DFT results

Crystal & Space group & Functional & Result \\
\hline
Li₂CuScO₄ & I4̄m2 & r2SCAN & G-modulus 90 GPa; modulus of elasticity 222 GPa \\
MgAl₂Se₄ & Fd3̄m & HSE06 & theoretical E_gap 2.57 eV \\